DFT results

compound & space group & system & method & remark & result \\
\hline
Cd₃S₂Se₄Zn₃ & Pm & - & r²SCAN & - & lattice parameter along the a axis 7.104 angstrom; b-axis lattice constant 4.090 angstrom; lattice parameter c 10.13 angstrom \\
B₄Co₅La₂ & Fmmm & Zn_Co (site 2 of 3), 1 of 15 replaced & PBEsol & - & D(E) averaged from about 0.4 eV below to about 0.4 eV above E_F 0.507 states/eV per atom \\
Al₄O₇V & Cmcm & - & PBEsol & - & maximum local spin moment 2.275 Bohr magnetons \\
F₂MgMn₂O₈P₂ & P1̄ & - & HSE06 & - & calculated widest band gap in the vicinity of the Fermi level 3.248 eV; calculated energy separation between the highest filled and lowest empty states 3.248 eV; maximum local spin moment 3.515 Bohr magnetons \\
(100)-oriented InMgPt surface & I4mm & 8.7-Å-thick slab & HSE06 & - & D(E) averaged from about 0.2 eV below to about 0.2 eV above E_F 0.278 states/eV per atom \\
(110)-oriented YZnZr₂ surface & P4mm & 4.6-Å-thick slab & HSE06 & doubtful: it includes the strain energy of another functional's geometry & surface energy γ 1.25 J m-2 \\
N₄NbTiW₂ & Amm2 & V_W⁰ (site 1 of 2), supercell of 24 atoms & PBEsol & - & D(E) averaged from about 0.4 eV below to about 0.4 eV above E_F 0.256 states/eV per atom \\
ordered Cd₀.₂Zn₀.₈Te & Cm & - & SevenNet-l3i5 (machine-learned potential) & - & lowest optical-branch frequency at the BZ center (negative for an imaginary mode) 35.24 cm^-1 \\
CdMgTe₄Zn₂ & R3m & - & HSE06 & - & calculated widest band gap in the vicinity of the Fermi level 1.829 eV; calculated energy separation between the highest filled and lowest empty states 1.829 eV \\
AgGaHg₂S₂Se₂ & Fmm2 & - & HSE06 & - & heat of formation -0.43 eV/atom \\
BaSr & P63/mmc & K substituting for Ba, 1 in 18 & r2SCAN+D3(BJ)-ATM & - & energy of substitution 0.37 eV \\
(010)-oriented GaNi₂Y₂ surface & Immm & 13.2-Å-thick slab & LDA & - & D(E) averaged from about 0.2 eV below to about 0.2 eV above E_F 0.841 states/eV per atom \\
La₅Mg₄Sr & P4/mmm & - & HSE12s & - & D(E) averaged from about 0.4 eV below to about 0.4 eV above E_F 0.990 states/eV per atom \\
BaLa3 & R-3m & (11-20) surface, 11.2 Å film & r²SCAN & - & E_vac − E_F 2.52 eV \\
Mg2CuAs2O8 & P-1 & neutral O vacancy (site 4 of 4), 26-atom cell & r²SCAN & - & calculated energy separation between the highest filled and lowest empty states 1.487 eV \\
ordered Ba₀.₂Ca₀.₈Te & C2/m & - & r²SCAN & - & calculated widest band gap in the vicinity of the Fermi level 1.915 eV; calculated energy separation between the highest filled and lowest empty states 1.915 eV \\
CdHgSTe & I2₁2₁2₁ & V_Hg⁰, supercell of 32 atoms & r²SCAN & - & average displacement of first-nearest-neighbor atoms away from the defect site -0.211 angstrom; greatest distance moved by any host atom 0.347 angstrom \\
F₂O₂Rb & C2/m & - & PBEsol & - & shortest interatomic contact 1.175 angstrom \\
(100)-oriented AlPRu₂ surface & Cmcm & 7.7-Å-thick slab & PBEsol & doubtful & D(E) averaged from about 0.2 eV below to about 0.2 eV above E_F 0.473 states/eV per atom \\
As₂Cs₂In₂S & - & film, in (110) orientation,, ca. 12 Å thick, in the ordered crystal's own setting & r²SCAN & - & valence band maximum below the vacuum level 3.53 eV \\
Ba₄BrSbTe₂ & I4/mmm & Te_Sb⁰, supercell of 40 atoms & r²SCAN & - & average displacement of first-nearest-neighbor atoms away from the defect site 0.073 angstrom; greatest distance moved by any host atom 0.076 angstrom \\
TiMoGe4 & C2/m & - & HSEsol & - & D(E) averaged from about 0.4 eV below to about 0.4 eV above E_F 0.275 states/eV per atom \\
Ba2Sr2Ca3 & P-1 & (001) surface, 17.4 Å film & r²SCAN & - & surface energy γ 0.47 J m-2 \\
(110)-oriented AgInLaMg surface & F4̄3m & 7.7-Å-thick slab & PET-MAD-S 1.6 (machine-learned potential) & - & surface energy γ 0.79 J m-2 \\
Mg4IrRhSn2 & P-6m2 & neutral Rh-on-Ir antisite, 32-atom cell & r²SCAN & - & D(E) averaged from about 0.4 eV below to about 0.4 eV above E_F 0.378 states/eV per atom \\
ClRhTe & C2/m & 2D form, 1-layer & optB88-vdW & - & harmonic average of the effective mass of holes over crystal directions 5.623 mₑ \\
VGe2 & I4/mmm & neutral B interstitial, 27-atom cell & r²SCAN & - & greatest distance moved by any host atom 0.251 angstrom \\
Al₂PtSr & R3̄m & - & r²SCAN & - & mean atomic volume 23.0 A^3/atom \\
Mg₂N₄SiTi & Pmn2₁ & As_N (site 1 of 3), 1 of 16 replaced & r²SCAN & - & energy of substitution 4.18 eV \\
Ba2AuCu & Amm2 & (110) surface, 9.7 Å film & HSE06 & - & calculated band gap 0.00 eV \\
Ge₄HfNb₃Pt₄ & Pm & - & r²SCAN & - & average nearest-neighbor distance around Hf (CN = 15) 3.045 angstrom; average nearest-neighbor distance around Nb (CN = 15) 3.035 angstrom \\
(110)-oriented AlIrRhZn surface & F4̄3m & 6.3-Å-thick slab & r²SCAN & - & average nearest-neighbor distance ⟨d_NN⟩ 2.540 angstrom; film thickness t from the outermost nuclear positions 4.562 angstrom; shortest interatomic contact 2.502 angstrom \\